SiGe (R-3m), +2% biaxial strain in the (11-20) plane by GFN1-xTB (tight binding) -> energy relative to the unstrained cell 8.517 meV/atom, mean in-plane stress, positive in tension 2.886 GPa
Pt2Ta (Cmcm), +4.5% shear strain between [001] and [100] by PET-MAD-S 1.6 (machine-learned potential) -> energy relative to the unstrained cell 10.84 meV/atom, shear stress 4.776 GPa
Ag2CuC3N3S3 (Cm), +3.6% biaxial strain in the (001) plane, other dimensions held by DFT (LDA) -> energy relative to the unstrained cell 10.58 meV/atom, mean in-plane stress, positive in tension 2.293 GPa
AuTa4 (Fmmm), -3% biaxial strain in the (010) plane, other dimensions held by PET-OMAD-S (machine-learned potential) -> energy relative to the unstrained cell 43.93 meV/atom, mean in-plane stress, positive in tension -14.53 GPa
chalcostibite copper antimony disulfide (Pnma), +3.6% uniaxial strain along [100] by PET-OMat-S (machine-learned potential) -> energy relative to the unstrained cell 6.690 meV/atom, uniaxial stress, positive in tension 2.825 GPa
ZrSiC2 (P3m1), +2.4% biaxial strain in the (0001) plane by DFT (r2SCAN) -> energy relative to the unstrained cell 10.86 meV/atom, mean in-plane stress, positive in tension 5.316 GPa
ordered Cd0.5Zn0.5S (P-4m2), +0.8% uniaxial strain along [001] by MS1 -> energy relative to the unstrained cell 0.172 meV/atom, uniaxial stress, positive in tension 0.405 GPa
B2 InPd, +0.8% uniaxial strain along [110] by SevenNet-l3i5 (machine-learned potential) -> energy relative to the unstrained cell -0.010 meV/atom, uniaxial stress, positive in tension -0.045 GPa
In4NPAs2 (R3m), +1% uniaxial strain along [1-100] by GFN1-xTB (tight binding) -> energy relative to the unstrained cell 0.366 meV/atom, uniaxial stress, positive in tension 0.498 GPa
BiSbSTeSe (Cm), -1% biaxial strain in the (100) plane by PET-OMat-S+D3(BJ) (machine-learned potential) -> energy relative to the unstrained cell 1.006 meV/atom, mean in-plane stress, positive in tension -0.582 GPa
InLaTe2 (R3m), +2% uniaxial strain along [11-20], other dimensions held by DFT-PBEsol -> energy relative to the unstrained cell 1.871 meV/atom, uniaxial stress, positive in tension 0.832 GPa
CdSrCs2Cl6 (Fm-3m), -1.6% biaxial strain in the (110) plane by DFT (r2SCAN) -> energy relative to the unstrained cell 2.529 meV/atom, mean in-plane stress, positive in tension -0.800 GPa
chalcopyrite cadmium silicon arsenide, +1.5% shear strain between [110] and [001] by DFT (r2SCAN) -> energy relative to the unstrained cell 0.800 meV/atom, shear stress 0.714 GPa
CuPt-ordered InGaP2 (R3m), +1% biaxial strain in the (10-10) plane by PET-OMat-S+D3(BJ) (machine-learned potential) -> energy relative to the unstrained cell 1.979 meV/atom, mean in-plane stress, positive in tension 1.372 GPa
Sn2ZrS4Se2 (Cm), +1.5% biaxial strain in the (010) plane by rVV10 -> energy relative to the unstrained cell 2.285 meV/atom, mean in-plane stress, positive in tension 0.953 GPa
ordered Hg0.8Zn0.2Se0.4Te0.6 (R3m), -3% biaxial strain in the (11-20) plane, other dimensions held by PET-OMat-S+D3(BJ) (machine-learned potential) -> energy relative to the unstrained cell 16.42 meV/atom, mean in-plane stress, positive in tension -2.428 GPa
Al3PAs2 (P63mc), -2% uniaxial strain along [1-100] by GFN1-xTB (tight binding) -> energy relative to the unstrained cell 2.300 meV/atom, uniaxial stress, positive in tension -1.686 GPa
cubic lithium antimonide, +3% biaxial strain in the (001) plane by SevenNet-0 (machine-learned potential) -> energy relative to the unstrained cell 2.664 meV/atom, mean in-plane stress, positive in tension 0.786 GPa
In3Pd2 (P-3m1), +2.4% uniaxial strain along [0001], other dimensions held by hybrid DFT (HSE06) (remark: doubtful) -> energy relative to the unstrained cell 6.825 meV/atom
wurtzite zinc oxide, -1.2% biaxial strain in the (10-10) plane by rigid-ion Morse (force field) -> energy relative to the unstrained cell 1.607 meV/atom, mean in-plane stress, positive in tension -1.832 GPa
stannite copper cadmium germanium selenide (I-42m), +1.6% uniaxial strain along [100], other dimensions held by AM05 -> energy relative to the unstrained cell 1.487 meV/atom, uniaxial stress, positive in tension 1.248 GPa
InTl2ScCl6 (R3), -1.5% uniaxial strain along [1-100] by MACE-MPA-0 (machine-learned potential) -> energy relative to the unstrained cell 0.291 meV/atom, uniaxial stress, positive in tension -0.179 GPa
Ge3Si5 (R3m), -0.8% uniaxial strain along [0001] by DFT (r2SCAN) -> energy relative to the unstrained cell 0.761 meV/atom, uniaxial stress, positive in tension -1.450 GPa
ordered Ba0.8Sr0.2O (I4/m), +1.12% shear strain between [110] and [001] by MACE-MPA-0 (machine-learned potential) -> energy relative to the unstrained cell 0.288 meV/atom, shear stress 0.392 GPa